Calculated properties

1. KP₆ (space group Pm3̄m, No. 221): DFT-r2SCAN volume 32 Å³/atom